DFT results

We ran r2SCAN on the (001) face of orthorhombic CaRuO4 in #60 (outermost layer O, subsurface O and CaRu, from the bulk band edges) and found that its ionisation energy is 6.33 eV.